{"formula": "Hg₆Si₂O₇", "sg": "C2/m", "case": "Hᵢ center", "xc": "HSE06", "remark": "further charges may be stable", "transition level above valence band (+1/-1) [eV]": 2.18, "transition level below conduction band (+1/-1) [eV]": 0.18}